First-principles data

At the r2SCAN ΔSCF on r2SCAN+rVV10 geometries level, an F atom (bonded to Ta; F-Ta 1.86 Å; one of 2 alike) of intact adsorbed TaF5 on bare NiSi(010), in the setting Pnma, whose b is the shortest axis (coverage 0.89 per nm²) (remark: its lab check passed, but had no case like this; the thin slab distorts; the surface is metastable, as it has a lower form; partly dissociated, with a bond stretched by over 18%; at best metastable, as a reacted form is lower) shows a binding energy of the F 1s photoemission line (zero at the Fermi level, calibrated using one measured line) of 684.90 eV. At the transition-state theory on RPBE//r2SCAN+rVV10 level, the reaction GeH3SiH3(g) → GeH2SiH3* + H* (dissociative adsorption) at neighbouring atoms of two dimers in one row (bare Ge and bare Ge) on adsorbate-free Ge(001)-(2×1) (A = 2.56 nm² per surface cell) (remark: r2SCAN+rVV10 missed its lab check on barriers) shows a log10 of the rate in s⁻¹ per unoccupied site for gas-phase reactant at 1 Torr crossing the barrier at 300 °C of -5.6, a log10 of the rate in s⁻¹ per unoccupied site for gas-phase reactant at 1 Torr crossing the barrier at 400 °C of -4.6 and a log10 of the rate in s⁻¹ per unoccupied site for gas-phase reactant at 1 Torr crossing the barrier at 500 °C of -3.9. According to rev-vdW-DF2//r2SCAN+rVV10, the reaction O-Hf(C5H5)2Me* + H2O → O-Hf(C5H5)2(OH)* + CH4 (co-reactant's ligand exchange; following O-H* + HfCp2Me2 → O-Hf(C5H5)2Me* + CH4; the grafted Hf is bonded to one O of the surface) on α-cristobalite SiO2(101) with 4.9 single silanols per nm² (1.63 nm² cell) (remark: r2SCAN+rVV10 missed its lab check on barriers; the saddle may be that of another motion) has a ΔE‡ (from the adsorbed state) of 0.97 eV, an apparent activation energy (TS relative to the separated reactants) of 0.32 eV and a ΔE‡_rev (adsorbed products) of 2.24 eV. According to DD-r2SCAN, the point defect Cᵢ in beta-silicon carbide (net spin moment: 0 μB for charge +2, 1 μB for charge +1) has a (2+/+) charge transition level above the VBM of 1.13 eV and a (2+/+) charge transition level below the CBM of 1.47 eV. At the DFT-r2SCAN level, a Ga atom (bonded to 4 O; 3.98 Å from the defect) at interstitial H (charge -1; as H on metal; nearest metals Ga at 1.6 Å, In at 2.1 Å, Zn at 2.9 Å, Zn at 3.4 Å and Zn at 3.4 Å) in amorphous InGaZnO_x (In/Ga/Zn molar ratio 1/2/1) (remark: not checked against measurements; a learned potential made the glass; usually not the lowest form at this charge; includes a lasting rearrangement of the glass; without the cell's charged background, about 0.2 eV higher per unit of positive charge; with the core hole its sign may differ) shows a Ga 1s binding energy shift in the initial-state approximation, relative to the Ga mean in the pristine film of 0.71 eV and an initial-state ΔBE(Ga 1s) vs. the same atom without the defect of 0.09 eV. According to harmonic transition-state theory on rev-vdW-DF2, the reaction Sc(N(CH3)2)3* → Sc(N(CH3)2)2* + N(CH3)2* on Al/Sc-terminated Al3Sc(111) precovered with 6.9 CH3 per nm² (2.03 nm² cell) (remark: this method missed its lab check on clean surfaces' barriers; getting through the layer probably has a higher barrier; may be too fast, as any rise to the separated fragments isn't counted) has a log10 of the forward rate coefficient in s⁻¹ at 200 °C of 0.5, a log10 of the forward rate coefficient in s⁻¹ at 300 °C of 2.1, a log10 of the forward rate coefficient in s⁻¹ at 400 °C of 3.3 and a base-10 logarithm of the reaction probability per incident gas molecule at 300 °C, if not blocked by the layer of -5.4. At the DD-PBE0 on HSE06 geometries level, interstitial Cu in diamond cubic Si [Fd-3m] (charge 0, spin 1/2, about Td symmetry, nucleus: Si with 4 Si at 2.36 Å, 7.09 Å from the atom with the most spin, mean of 12 alike) (remark: probably depends on the cell's size; the isotropic part lacks core polarization) shows a ²⁹Si Fermi contact term of -2.09 MHz and an A_dip(²⁹Si) (A∥ = A_iso + 2A_dip) of -0.20 MHz. According to DFT-r2SCAN, an interstitial H atom close to the interface between Al₂O₃ and 4H-SiC(0001) (0.4 Å past interface 2 into amorphous Al₂O₃ on the 4H-SiC(000-1) C face, bonds to 1 C when charged +1, to 1 C when charged -1) (remark: one site in one model; shallow levels aren't counted; includes a wider rearrangement of the stack) has a q (stable for all EF in the 4H-SiC gap) of -1 e. According to ωB97M-V/SMD//B3LYP-D4, Si-Si bond cleavage in SiH(SiH₃)₂-SiH₃ (a cluster model of silicon) by HF₂⁻ in aqueous solution (with 1 more explicit water and 1 M etchant, adduct-forming associative path) (remark: this method missed its lab check; with so few waters the separated reactants lie too high, so the etchant seems too reactive) has a Gibbs energy change ΔG for forming the prereaction complex from the separated reactants at 25 °C of 32.0 kJ/mol, a ΔG_TS1 relative to the sum of the isolated reactants (Si–F bond making, T = 25 °C) of 67.9 kJ/mol, a free energy of intermediate 1 (adduct) at 25 °C with respect to the separated reactants of 63.5 kJ/mol, a relative free energy of the bond-cleaved second intermediate bearing a new group on its center (25 °C, sum of isolated reactants set to zero) of 97.9 kJ/mol and a relative Gibbs energy of the post-reaction complex (25 °C, separated reactants as zero) of -55.7 kJ/mol. According to HSE06 (partly with r2SCAN force constants) + T-matrix, a vacancy on the Te sublattice of zinc-blende ZnTe (charge state +2) (remark: not checked against measurements; the defect's scattering is probably a little low; a charged defect's resonance can depend on the cell's size; a lower structure may have been missed; this charge state may not be the stable one) has a lowest frequency of resonant phonon scattering, identified from phase shifts, sharp or broad of 2.5 THz. At the DFT-HSE06 level, an O atom (bonded to 2 Si at 1.66 to 1.85 Å and 1 Ga at 1.93 Å; 4.0 Å from the defect's centre; 0.5 Å into the amorphous SiO2 from the interface) at an O vacancy (charge +2; 1.4 Å into the amorphous SiO2 from the interface) in a stack of SiO₂-on-GaN heterostructure with (1-100) substrate orientation (remark: one small model of the interface) shows an IAO partial charge on O in the ground state of -0.82 e. According to HISS, interstitial H near the Al₂SiO₅/GaN(0001) interface (interface 2: Al₂SiO₅ on the (000-1) N-terminated face of GaN, site 5.1 Å into the GaN, bonded to 1 N at q = +1, to 3 Ga at q = -1) (remark: one site in one model; the same calculation in HSE06 missed its lab check) has an ε(+1/-1) − E_VBM, GaN of 3.75 eV. According to PBEsol on r2SCAN geometries, beryllium in place of an tungsten atom in amorphous W₂C (averaged over sites) (remark: not checked against measurements; a learned potential made the glass; some hops differ from the host atom's; sites were chosen for an easy hop of the host's atom) has an impurity–vacancy binding energy with a neighboring V_W (positive values mean attraction) of -0.28 eV and a vacancy-assisted diffusion activation energy measured from the W self-diffusion value (difference of migration barriers, less the binding to the vacancy) of -0.20 eV. At the optB88-vdW//rev-vdW-DF2 level, adsorbed CH₂N on Al-terminated Ni₂Al₃(10-11) (remark: the same calculation in rev-vdW-DF2 missed its lab check) shows a formation energy (gas-phase references: CH₄, NH₃, H₂) of 0.02 eV. According to PBE0-D3(BJ)//ωB97X-D3(BJ) (ωB97X-V for some structures), the exit-channel complex of the gas-phase WH₂(O)Cl₂ + AlH₃ → WH₃(O)Cl + AlH₂Cl ligand exchange (singlet state) (remark: not checked against measurements) has an enthalpy relative to the separated reactants at 298 K of -172.3 kJ/mol. According to DFT-r2SCAN, the point defect As_Al in corundum (alumina) (spin-polarized, total moment 1 μB at charge state -3 and 0 μB at charge state -4, not the lowest-energy structure but a metastable one at charge state -3) (remark: one charge is never the lowest (negative U); an unsure charge correction; this method missed its lab check) has a (3-/4-) charge transition level above the VBM of 5.94 eV and a (3-/4-) charge transition level below the CBM of 1.21 eV.